According to MEAM (force field), CrFe4 (C2/m) (+1.2% uniaxial strain along [001]) has an average volume per atom of 11.9 Å³/atom.
At the PBEsol level, intermetallic FePtNi (P3m1) (biaxial ε_∥ = +0.8%, (11-20) plane) shows an average volume per atom of 12.7 Å³/atom.
According to r2SCAN, titanium tantalum vanadium carbide (Ti6TaVC4) (Cm) (at a pressure of 3 GPa) has an average volume per atom of 12.8 Å³/atom.
According to PET-OMAD-S+D3(BJ) (machine-learned potential), Mo2SSe2Te (P3m1) (at a pressure of 4 GPa) has an average volume per atom of 18.1 Å³/atom.